{"compound": "Nb2TaSiC4", "space_group": "P3m1", "system": "P3m1 site ordering, fraction of unlike pairs = 20%", "method": "BEEF-vdW", "density of states within about 0.4 eV of the Fermi level [states/eV per atom]": 0.429}
{"compound": "VSc2PO8", "space_group": "I-4m2", "system": "under 1.5 GPa", "method": "HSE06", "volume [Å³ per atom]": 11.0}